According to r²SCAN, NiPdAg2O4 (space group P2/m) (+2% biaxial strain in the (001) plane) has an E(ε) − E(0) of 5.737 meV atom⁻¹ and a mean in-plane stress σ∥ (positive = tensile) of 3.614 GPa.
At the r²SCAN level, HgCd4Se4Te (space group Imm2) shows a softest optical mode frequency at q = 0 (negative if unstable) of 23.66 cm-1.
At the SCAN level, tribarium tungstate (Ba₃WO₆) (space group R3̄) (remark: doubtful: it includes the strain energy of another functional's geometry) shows a ΔHf of -2.9 eV atom⁻¹.
At the BEEF-vdW level, TaNb6Zn (space group Pm-3) shows a density of states N(E) averaged over approximately EF ± 0.2 eV of 1.176 states/eV per atom.
At the HSE level, V2MoPd (space group P4/mmm) shows a density of states N(E) averaged over approximately EF ± 0.2 eV of 0.889 states/eV per atom, an avg. Fermi velocity vF of 3.461 10⁵ m/s, a Hill shear modulus of 61.92 GPa, an E_VRH of 170.0 GPa, a second-order elastic constant C11 of 359.5 GPa and a second-order elastic constant C12 of 179.1 GPa.
At the HSE level, SnSi₃Ge₆ (space group Cm) (at 2 GPa) (remark: without LO-TO splitting) shows a highest optical phonon frequency at Γ of 418 cm-1.
At the BEEF-vdW level, Ta₂PtPd (space group Cmmm) shows a ΔHf of -0.4 eV atom⁻¹.
At the GGA-PBEsol level, Cd₃Pb₂STe₄ (space group R3m) shows a conduction-band effective mass of 0.48 m_0.